{"compound": "Cl/W(110) at a coverage of 3.5 atoms/nm²", "system": "recoil ejection of Cl from the surface, single trajectory, topmost Cl bonded to 3 W atoms of the slab and given 4.479 eV of kinetic energy along the outward normal, 0.85 nm² supercell, T = 0 K", "method": "r2SCAN molecular dynamics", "magnetic moment within the Cl's atomic spheres (at 10.5 fs) [μB]": 0.00, "magnetic moment within the Cl's atomic spheres (at 23.09 fs) [μB]": 0.00, "magnetic moment within the Cl's atomic spheres (at 38.09 fs) [μB]": 0.00, "magnetic moment within the Cl's atomic spheres (at 53.08 fs) [μB]": 0.00, "magnetic moment within the Cl's atomic spheres (at 74.73 fs) [μB]": 0.00, "magnetic moment within the Cl's atomic spheres (at 100.21 fs) [μB]": 0.34}
{"compound": "Cl/Mo(110) at a coverage of 3.6 atoms/nm²", "system": "recoil ejection of Cl from the surface, single trajectory, topmost Cl bonded to 3 Mo atoms of the slab and given 4.735 eV of kinetic energy along the outward normal, 0.84 nm² supercell, T = 0 K", "method": "r2SCAN molecular dynamics", "magnetic moment within the Cl's atomic spheres (at 10.29 fs) [μB]": 0.00, "magnetic moment within the Cl's atomic spheres (at 22.45 fs) [μB]": 0.00, "magnetic moment within the Cl's atomic spheres (at 36.83 fs) [μB]": 0.00, "magnetic moment within the Cl's atomic spheres (at 51.08 fs) [μB]": 0.00, "magnetic moment within the Cl's atomic spheres (at 71.48 fs) [μB]": 0.00, "magnetic moment within the Cl's atomic spheres (at 95.55 fs) [μB]": 0.00}